Calculated properties

hafnium zirconium tantalum sulfide HfZrTaS₆ [Cm, #8], sheet, thickness 1 layer by r2SCAN+D3(BJ) => density of states within about 0.2 eV of the Fermi level 0.325 states/eV per atom
Ga7Al3 [C2/m], (100) surface, 22.2 Å film by GGA-PBEsol => surface energy 0.8 J/m²
intermetallic Ta₂Al₃, (100) film, approximately 9 Å thick, with Cu on the outermost Al sites by HSE => work function 4.1 eV
Pb₂Ge₈SeS₃Te₆ [Cm, #8] by PET-OMAD-S (machine-learned potential) => formation energy -0.2 eV per atom
strontium yttrium selenide SrY₄Se₅ [C2/m, #12], (110) slab, film thickness 7.7 Å by HSEsol => theoretical band gap 0.0 eV
Sb2Te3 [P-3m1], sheet, 1 layer by HISS => electron affinity 4.1 eV
Sc₄Sb₂PS [P2/m, #10], neutral Sc vacancy (VSc) (next to 2 P, 1 S and 3 Sb), pure-element reservoirs, 32-atom supercell by DFT-LDA (remark: doubtful: it includes the strain energy of another functional's geometry) => formation energy 3.7 eV
lanthanum tin selenide LaSnSe [I4/mmm, #139] by r²SCAN => density of states within about 0.2 eV of the Fermi level 0.436 states/eV per atom